Calculated properties

LDA on r2SCAN+rVV10 geometries gives an M-phase (P21/c) HfO₂ (011) film with 8 layers of metal ions and vacuum on both sides (1 O adsorbed as peroxide per 37 Å² cell on each surface) (remark: not checked against measurements) a specific surface energy (mean of both faces, relative to the crystal and free O2 at 0 K) of 1.74 J m-2, an energy with respect to the bulk monoclinic (P21/c) phase and isolated O₂ at 0 K of 505.9 meV per cation, an adsorption energy per O atom as peroxide, relative to the bare film and O₂ (negative if favorable) of -0.215 eV and an absolute difference in E_vac between the top and bottom surfaces of 0.00 eV.

r2SCAN+rVV10 predicts that an M-phase (P21/c) ZrO₂ (110) film with 8 layers of metal ions and vacuum on both sides (H₂O uptake: 4 per 39 Å² per face) (remark: this method missed its lab check) has a specific surface energy (mean of both faces, relative to the crystal and free H2O at 0 K) of -0.64 J m-2 and a binding energy per adsorbed H₂O relative to the pristine film (negative for favorable binding) of -1.413 eV.